Calculated properties

Crystal & Case & Theory & Remark & Result \\
\hline
gaseous TiH(iPr)3 & name: hydridotriisopropyltitanium & G0W0@ωB97X-D3(BJ)//ωB97X-D3(BJ) & not checked against measurements & vertical ionization energy from occupied level 7 (counted from the HOMO, degenerate levels as one) 14.0 eV; vertical ionization energy from occupied level 8 (counted from the HOMO, degenerate levels as one) 14.6 eV; vertical ionization energy from occupied level 9 (counted from the HOMO, degenerate levels as one) 15.1 eV; vertical ionization energy from occupied level 10 (counted from the HOMO, degenerate levels as one) 15.5 eV; vertical ionization energy from occupied level 11 (counted from the HOMO, degenerate levels as one) 18.7 eV; vertical ionization energy from occupied level 12 (counted from the HOMO, degenerate levels as one) 18.7 eV \\
α-quartz SiO2(10-10) at 7.6 vicinal silanol groups/nm² & etch step (*O)2SiF2 + HF(g) + NH3(g) → (*O)SiF3 + *OH + NH3(g) (HF breaking the Si-O back bond, with NH3 as the proton's relay; once the site has reacted with 1 HF), lateral cell size: 1.31 nm² & HSE06-D3(BJ)//r²SCAN+rVV10 & not checked against measurements & reaction energy from separated reactants to separated products 0.00 eV; reaction energy from separated reactants to separated products at the most favorable site found -0.48 eV; adsorbed product complex energy with respect to the isolated reactants -0.56 eV \\